Calculated properties

| Crystal | Space group | Theory | Electron density of states mass [m_e] | Effective density of conduction states at 300 K [per cm³] | Distance to the next conduction band [eV] | Hole mass [m_e] | Hole density of states mass [m_e] | Effective density of valence states at 300 K [per cm³] |
|---|---|---|---|---|---|---|---|---|
| orthorhombic K2PtSeS | Imm2, #44 | r²SCAN+rVV10 | 2.8 | 1.2e+20 | 2.18 | 1.7 | 4.9 | 2.7e+20 |